Calculated properties

Compound  Symmetry  System  Theory  Remark  Result  experimental value
Hf₂Zr₂P₄I₃Cl  -  sheet  HSE06@PBE  doubtful: the step to a band edge, which was taken from another method's bands, may not hold here  ionization potential (IP) 5.8 eV  -
TiNbC  P3m1  -  PBEsol  doubtful: the cell is unstable against strain in DFT  elastic stiffness coefficient c11 399.9 GPa; elastic stiffness coefficient c12 99.30 GPa; elastic stiffness coefficient c13 85.29 GPa; elastic stiffness coefficient c33 341.8 GPa; elastic stiffness coefficient c44 -37.10 GPa  -
NiCo₂Ge₂  P3m1  neutral Co vacancy (V_Co) (next to 3 Co, 6 Ge and 2 Ni), 30-atom cell  LDA  -  density of states N(E) averaged over approximately EF ± 0.4 eV 0.873 states/eV per atom  -
β-HgS  F-43m  (110) surface, 4.2 Å film  vdW-DF-cx  -  ionization potential (IP) 5.6 eV  HgS (phase not stated): ionisation energy 5.9 eV (photoelectric threshold)